First-principles data

SnSi2Ge2 (Cm) by PET-OMAD-S (machine-learned potential) => polycrystalline longitudinal elastic wave velocity vl 4.976 km s⁻¹, transverse sound velocity vt of the polycrystalline aggregate 2.777 km s⁻¹, Debye temperature from elastic wave velocities 320.9 K
MnCo3 (R-3m) by PBEsol (remark: doubtful) => polycrystalline longitudinal elastic wave velocity vl 6.453 km s⁻¹, transverse sound velocity vt of the polycrystalline aggregate 3.740 km s⁻¹, Debye temperature from elastic wave velocities 570.0 K
Tl2H2TeSe (P-1) by rVV10 (remark: doubtful: it relaxed to a cell whose proportions differ from the given one's by over 8%) => polycrystalline longitudinal elastic wave velocity vl 1.736 km s⁻¹, transverse sound velocity vt of the polycrystalline aggregate 0.991 km s⁻¹, Debye temperature from elastic wave velocities 107.6 K
YNi3Si2 (Cmmm) by PBEsol => polycrystalline longitudinal elastic wave velocity vl 6.566 km s⁻¹, transverse sound velocity vt of the polycrystalline aggregate 3.641 km s⁻¹, Debye temperature from elastic wave velocities 508.6 K
ordered CdAlSi0.5Ge0.5N3 (P1) by PBEsol => polycrystalline longitudinal elastic wave velocity vl 7.504 km s⁻¹, transverse sound velocity vt of the polycrystalline aggregate 4.133 km s⁻¹, Debye temperature from elastic wave velocities 604.0 K
LiScIrSb (F-43m) by MACE-MPA-0 (machine-learned potential) => polycrystalline longitudinal elastic wave velocity vl 5.196 km s⁻¹, transverse sound velocity vt of the polycrystalline aggregate 2.743 km s⁻¹, Debye temperature from elastic wave velocities 357.2 K
Sc4Sb3Se (Pm-3m) by PET-OMAD-S (machine-learned potential) => polycrystalline longitudinal elastic wave velocity vl 4.819 km s⁻¹, transverse sound velocity vt of the polycrystalline aggregate 2.752 km s⁻¹, Debye temperature from elastic wave velocities 318.5 K
RbCsAg3AuP2 (Cm) by PBEsol => polycrystalline longitudinal elastic wave velocity vl 2.731 km s⁻¹, transverse sound velocity vt of the polycrystalline aggregate 0.976 km s⁻¹, Debye temperature from elastic wave velocities 104.8 K
Al3PAsSb (Cm) by PBEsol => polycrystalline longitudinal elastic wave velocity vl 5.720 km s⁻¹, transverse sound velocity vt of the polycrystalline aggregate 3.204 km s⁻¹, Debye temperature from elastic wave velocities 368.3 K
TaV3Sn4 (Amm2) by PBEsol => polycrystalline longitudinal elastic wave velocity vl 4.615 km s⁻¹, transverse sound velocity vt of the polycrystalline aggregate 2.484 km s⁻¹, Debye temperature from elastic wave velocities 306.5 K
HfRuIrGa (F-43m) by PET-OMAD-S (machine-learned potential) => polycrystalline longitudinal elastic wave velocity vl 4.898 km s⁻¹, transverse sound velocity vt of the polycrystalline aggregate 2.642 km s⁻¹, Debye temperature from elastic wave velocities 355.4 K
NbAl5 (Amm2) by PBEsol => polycrystalline longitudinal elastic wave velocity vl 6.333 km s⁻¹, transverse sound velocity vt of the polycrystalline aggregate 3.053 km s⁻¹, Debye temperature from elastic wave velocities 404.2 K
ordered Hf0.5Zr0.5TaN (Imma) by PBEsol => polycrystalline longitudinal elastic wave velocity vl 5.386 km s⁻¹, transverse sound velocity vt of the polycrystalline aggregate 2.872 km s⁻¹, Debye temperature from elastic wave velocities 396.3 K
WFe2Ni (I4/mmm) by PBEsol => polycrystalline longitudinal elastic wave velocity vl 5.754 km s⁻¹, transverse sound velocity vt of the polycrystalline aggregate 3.041 km s⁻¹, Debye temperature from elastic wave velocities 446.7 K
B2 ScIr by PET-OMAD-S (machine-learned potential) => polycrystalline longitudinal elastic wave velocity vl 4.531 km s⁻¹, transverse sound velocity vt of the polycrystalline aggregate 2.296 km s⁻¹, Debye temperature from elastic wave velocities 302.8 K
MgY2Ag (Fm-3m) by PET-OMAD-S (machine-learned potential) => polycrystalline longitudinal elastic wave velocity vl 3.954 km s⁻¹, transverse sound velocity vt of the polycrystalline aggregate 2.027 km s⁻¹, Debye temperature from elastic wave velocities 232.7 K